Simulation summary

1. intermediate in the gas-phase reaction RhCl(PF3)2 + SiHCl3 → Rh(SiCl3)(PF3)2 + HCl, singlet, containing the reactant's Rh–Cl bond and the product's Rh–Si bond but no other reacting bond: ωB97X-D3(BJ) rhodium–chlorine distance for the bond that the reaction cleaves 2.32 angstrom, rhodium-chlorine bond order from Mayer analysis for the bond that the reaction breaks 0.84, hydrogen–silicon distance for the bond that the reaction cleaves 2.09 angstrom, hydrogen-silicon bond order from Mayer analysis for the bond that the reaction breaks 0.19, Rh–Si distance (bond formed in the reaction) 2.24 angstrom, bond order (Mayer) of the Rh–Si bond formed on going from reactants to products 1.05
2. the product complex of the gas-phase silylation RhCl3 + SiH2Cl2 → Rh(SiHCl2)Cl2 + HCl, singlet: ωB97X-D3(BJ) length of the additional Rh-Cl bond between the two reactants 3.17 angstrom, Rh-Cl Mayer bond order (extra bond between the reactants) 0.12, sum of Hirshfeld atomic charges Σq over the fragment from reactant 1 -0.13 e
3. precursor complex in the gas-phase ligand metathesis of Rh(CH<sub>3</sub>)Cl<sub>2</sub> with Al(CH<sub>3</sub>)<sub>3</sub> giving Rh(CH<sub>3</sub>)<sub>2</sub>Cl and Al(CH<sub>3</sub>)<sub>2</sub>Cl, triplet state: ωB97X-D3(BJ) rhodium–chlorine distance for the bond that the reaction cleaves 2.24 angstrom, rhodium-chlorine bond order from Mayer analysis for the bond that the reaction breaks 1.04, aluminum–carbon distance for the bond that the reaction cleaves 2.10 angstrom, aluminum-carbon bond order from Mayer analysis for the bond that the reaction breaks 0.58, Rh–C distance (bond formed in the reaction) 2.31 angstrom, bond order (Mayer) of the Rh–C bond formed on going from reactants to products 0.56